Calculated properties

Calculations on Rb$_2$Se$_5$ in P2$_1$2$_1$2$_1$, #19 with r²SCAN+rVV10 yield a mass per unit volume of 4.29 g/cc, a formation energy ΔE$_{cp}$ relative to the most competing phases of -13 meV per atom and a cohesive energy of 2.88 eV/atom.
With r²SCAN+U, we obtain for Mg$_2$MnF$_6$ in P4$_2$/mnm, #136 a mass per unit volume of 3.46 g/cc and a formation energy ΔE$_{cp}$ relative to the most competing phases of 7 meV per atom.